We ran DFT (r2SCAN) on an O atom (neighbours Zn at 1.88 Å (which has 4 O), In at 2.01 Å (4 O), In at 2.15 Å (6 O); 2.73 Å from the defect) at an O vacancy holding two H (charge 0; as two H on metals; the missing O was bonded to 3 In and 1 Zn; nearest metals Zn at 1.9 Å, In at 2.1 Å, In at 2.2 Å, In at 2.8 Å and In at 3.0 Å) in amorphous In-Zn oxide (In:Zn = 1:1) (remark: not checked against measurements; a learned potential made the glass; with the core hole its sign may differ) and found that its O 1s XPS binding energy shift (initial-state approximation) referenced to the mean of all O sites in the defect-free film is -0.17 eV and its O 1s binding energy shift in the initial-state approximation, relative to the same atom without the defect is -0.38 eV.
When an O atom (neighbours Ga at 1.78 Å (which has 4 O), Ga at 1.79 Å (4 O); 3.28 Å from the defect) at an O vacancy holding one H (charge -1; as H on metal; the missing O was bonded to 2 Ga and 1 Zn; nearest metals Ga at 1.6 Å, Zn at 2.0 Å, Ga at 2.9 Å, Zn at 3.0 Å and Zn at 3.3 Å) in amorphous gallium-zinc oxide (1:5 Ga:Zn) is calculated with DFT (r2SCAN) (remark: not checked against measurements; a learned potential made the glass; metals trap two of the electrons, and in HSE06 such forms are almost never as stable as charge +1; without the cell's charged background, about 0.2 eV higher per unit of positive charge; with the core hole its sign may differ), the O 1s XPS binding energy shift (initial-state approximation) referenced to the mean of all O sites in the defect-free film is -0.49 eV and the O 1s binding energy shift in the initial-state approximation, relative to the same atom without the defect is -0.81 eV.
When an O atom (bonded to 2 In and 2 Zn; 2.53 Å from the defect) at an O vacancy with one H 3.4 Å away (charge -1; as H on metal; the missing O was bonded to 3 In and 1 Zn; the metals nearest to the vacant site are In at 1.7 Å, Zn at 2.0 Å, Zn at 2.2 Å, Zn at 2.7 Å and Zn at 3.0 Å) in amorphous indium-zinc oxide (1:3 In:Zn) is calculated with DFT (r2SCAN) (remark: not checked against measurements; a learned potential made the glass; it may ionize in a larger cell; metals trap two of the electrons, and in HSE06 such forms are almost never as stable as charge +1; without the cell's charged background, about 0.2 eV higher per unit of positive charge; with the core hole its sign may differ), the O 1s XPS binding energy shift (initial-state approximation) referenced to the mean of all O sites in the defect-free film is 0.03 eV and the O 1s binding energy shift in the initial-state approximation, relative to the same atom without the defect is -0.42 eV.
When an O atom (bonded to 3 In and 1 Ga; 2.71 Å from the defect) at interstitial H (charge -1; as H on metal; nearest metals Ga at 1.7 Å, In at 2.2 Å, In at 2.8 Å, Ga at 2.9 Å and Ga at 3.1 Å) in amorphous indium-gallium oxide (2:1 In:Ga) is calculated with DFT (r2SCAN) (remark: not checked against measurements; a learned potential made the glass; the structure isn't a minimum in HSE06; usually not the lowest form at this charge; without the cell's charged background, about 0.2 eV higher per unit of positive charge; with the core hole its sign may differ), the O 1s XPS binding energy shift (initial-state approximation) referenced to the mean of all O sites in the defect-free film is 0.42 eV and the O 1s binding energy shift in the initial-state approximation, relative to the same atom without the defect is 0.10 eV.
When an O atom (bonded to 3 Ga; 2.48 Å from the defect) at an O vacancy holding two H (charge 0; as two H on metals; the missing O was bonded to 3 Ga; nearest metals Ga at 1.7 Å, Ga at 1.9 Å, Ga at 2.0 Å, Ga at 3.2 Å and Zn at 3.2 Å) in amorphous gallium-zinc oxide (5:1 Ga:Zn) is calculated with DFT (r2SCAN) (remark: not checked against measurements; a learned potential made the glass; includes a lasting rearrangement of the glass; with the core hole its sign may differ), the O 1s XPS binding energy shift (initial-state approximation) referenced to the mean of all O sites in the defect-free film is -0.21 eV and the O 1s binding energy shift in the initial-state approximation, relative to the same atom without the defect is -0.55 eV.
We ran DFT (r2SCAN) on an O atom (bonded to 2 Ga and 1 Zn; 3.85 Å from the defect) at an O vacancy (charge +2; the missing O was bonded to 2 Ga and 1 Zn; nearest metals Zn at 2.6 Å, Zn at 3.0 Å, Ga at 3.1 Å, Ga at 3.2 Å and Ga at 3.6 Å) in amorphous gallium-zinc oxide (2:1 Ga:Zn) (remark: not checked against measurements; a learned potential made the glass; without the cell's charged background, about 0.2 eV higher per unit of positive charge; with the core hole its sign may differ) and found that its O 1s XPS binding energy shift (initial-state approximation) referenced to the mean of all O sites in the defect-free film is -0.12 eV and its O 1s binding energy shift in the initial-state approximation, relative to the same atom without the defect is 0.02 eV.
When an O atom (bonded to 1 In and 2 Ga; 3.80 Å from the defect) at an O vacancy (charge 0; the missing O was bonded to 1 In and 2 Ga; nearest metals Ga at 1.3 Å, In at 1.9 Å, Ga at 2.0 Å, Zn at 3.3 Å and Ga at 3.4 Å) in amorphous oxide with a metal composition of In:Ga:Zn = 1:4:1 is calculated with DFT (r2SCAN) (remark: not checked against measurements; a learned potential made the glass; with the core hole its sign may differ), the O 1s XPS binding energy shift (initial-state approximation) referenced to the mean of all O sites in the defect-free film is -0.25 eV and the O 1s binding energy shift in the initial-state approximation, relative to the same atom without the defect is -0.01 eV.
When an O atom (neighbours Ga at 1.77 Å (which has 3 O), Zn at 1.98 Å (4 O), In at 2.10 Å (5 O); 3.03 Å from the defect) at an O vacancy (charge 0; the missing O was bonded to 1 In and 2 Ga; nearest metals Ga at 1.6 Å, In at 1.9 Å, Ga at 2.4 Å, Zn at 2.8 Å and In at 3.6 Å) in amorphous In-Ga-Zn oxide (In:Ga:Zn = 1:2:1) is calculated with DFT (r2SCAN) (remark: not checked against measurements; a learned potential made the glass; with the core hole its sign may differ), the O 1s XPS binding energy shift (initial-state approximation) referenced to the mean of all O sites in the defect-free film is 0.10 eV and the O 1s binding energy shift in the initial-state approximation, relative to the same atom without the defect is 0.50 eV.
When an O atom (bonded to 1 In and 2 Ga; 2.55 Å from the defect) at interstitial H (charge -1; as a hydroxyl; nearest metals Ga at 2.1 Å, Ga at 2.3 Å, In at 2.4 Å, Zn at 2.7 Å and Zn at 3.2 Å) in amorphous In-Ga-Zn oxide (In:Ga:Zn = 2:3:1) is calculated with DFT (r2SCAN) (remark: not checked against measurements; a learned potential made the glass; the structure isn't a minimum in HSE06; metals trap two of the electrons, and in HSE06 such forms are almost never as stable as charge +1; without the cell's charged background, about 0.2 eV higher per unit of positive charge; with the core hole its sign may differ), the O 1s XPS binding energy shift (initial-state approximation) referenced to the mean of all O sites in the defect-free film is -0.20 eV and the O 1s binding energy shift in the initial-state approximation, relative to the same atom without the defect is -0.40 eV.
When an O atom (of a hydroxyl; neighbours Ga at 1.92 Å (which has 4 O), In at 2.24 Å (5 O), In at 2.27 Å (6 O); H at 1.041 Å; 1.04 Å from the defect) at interstitial H (charge -1; as a hydroxyl; nearest metals Ga at 2.3 Å, Zn at 2.5 Å, In at 2.6 Å, In at 2.8 Å and Zn at 2.8 Å) in amorphous oxide with a metal composition of In:Ga:Zn = 3:1:2 is calculated with DFT (r2SCAN) (remark: not checked against measurements; a learned potential made the glass; it may ionize in a larger cell; metals trap two of the electrons, and in HSE06 such forms are almost never as stable as charge +1; without the cell's charged background, about 0.2 eV higher per unit of positive charge; with the core hole its sign may differ), the O 1s XPS binding energy shift (initial-state approximation) referenced to the mean of all O sites in the defect-free film is 0.63 eV and the O 1s binding energy shift in the initial-state approximation, relative to the same atom without the defect is -0.07 eV.
We ran DFT (r2SCAN) on an O atom (bonded to 3 In and 1 Zn; 3.88 Å from the defect) at an O vacancy holding one H (charge -1; as H on metal; the missing O was bonded to 3 In and 1 Zn; nearest metals In at 1.8 Å, In at 2.1 Å, Zn at 2.2 Å, In at 2.3 Å and Ga at 3.2 Å) in amorphous oxide with a metal composition of In:Ga:Zn = 2:1:1 (remark: not checked against measurements; a learned potential made the glass; it may ionize in a larger cell; metals trap two of the electrons, and in HSE06 such forms are almost never as stable as charge +1; without the cell's charged background, about 0.2 eV higher per unit of positive charge; with the core hole its sign may differ) and found that its O 1s XPS binding energy shift (initial-state approximation) referenced to the mean of all O sites in the defect-free film is -0.59 eV and its O 1s binding energy shift in the initial-state approximation, relative to the same atom without the defect is 0.02 eV.
We ran DFT (r2SCAN) on an O atom (bonded to 2 Ga and 1 Zn; 3.09 Å from the defect) at an O vacancy with one H 2.2 Å away (charge -1; as H on metal; the missing O was bonded to 1 Ga and 2 Zn; the metals nearest to the vacant site are Zn at 1.6 Å, Ga at 1.7 Å, Zn at 1.7 Å, Zn at 2.7 Å and Zn at 3.3 Å) in InGaZnO₄ (amorphous) (remark: not checked against measurements; a learned potential made the glass; it may ionize in a larger cell; metals trap two of the electrons, and in HSE06 such forms are almost never as stable as charge +1; without the cell's charged background, about 0.2 eV higher per unit of positive charge; with the core hole its sign may differ) and found that its O 1s XPS binding energy shift (initial-state approximation) referenced to the mean of all O sites in the defect-free film is -0.08 eV and its O 1s binding energy shift in the initial-state approximation, relative to the same atom without the defect is -0.46 eV.